HSE06 gives a Ga dangling bond back-bonded to three N atoms near the interface of Si3N4 on the polar faces of GaN (0.6 Å into the GaN from interface 1, the Ga face, (0001), of GaN against Si3N4, total charge 0, reaction: Ga• + H2 → Ga-H + H) (remark: one path at one site in one model; a route with other bond changes is lower; the released atom ends up bonded, not free; an end point may not be fully relaxed; more than one step, with one saddle converged; not checked against measurements) an apparent activation energy relative to the separated neutral dangling bond and gas-phase H2 of 1.49 eV.